Computed values

* lead metasilicate (PbSiO3) in C2/c: hybrid DFT (HSE06) calculated lowest direct bandgap 4.42 eV, calculated E_g^SOC 4.04 eV
* orthorhombic zinc silicon nitride in Pna21: hybrid DFT (HSE06) calculated lowest direct bandgap 5.21 eV
* CuAgBaSiS4 in I-4: hybrid DFT (HSE06) calculated lowest direct bandgap 2.74 eV, ρ_calc 4.37 g/cm3
* Ge3F8 in P21/c: hybrid DFT (HSE06) calculated lowest direct bandgap 5.87 eV, calculated E_g^SOC 5.84 eV, ρ_calc 3.74 g/cm3, energy relative to the most stable decomposition products -7 meV/atom